Calculated properties

compound	symmetry	system	method	remark	result
Sc6MnNi	Amm2	-	DFT (r2SCAN)	the magnetic order is undecided	largest site-resolved magnetic moment 3.92 Bohr magnetons; magnetic polarization J 0.00 T; spin polarization ratio at the Fermi energy (absolute value) 0.00 %; energy of the lowest non-ferromagnetic order relative to the ferromagnetic state -69 meV per magnetic atom
Zr2RuO6	Pca2_1	-	DFT (r2SCAN)	-	calculated min. direct gap 0.17 eV
Ti3Co3GaGe2 (11-21) surface	P-62m	-	DFT (r2SCAN)	-	E_surf 1.87 J/m^2
GeAs2S5	P2_1/c	-	r2SCAN+rVV10	-	calculated electronic band gap 1.82 eV
KAu	Fm-3m	(311) surface	DFT (r2SCAN)	-	E_surf 0.26 J/m^2
BaCdInBi2	R-3m	(0001) surface	DFT (r2SCAN)	-	work function φ 4.14 eV
CuPt2ScO6	P-1	-	DFT (r2SCAN)	-	calculated min. direct gap 0.75 eV
LaNb8O14	Pbam	-	DFT (r2SCAN)	-	heat of formation -2.78 eV/atom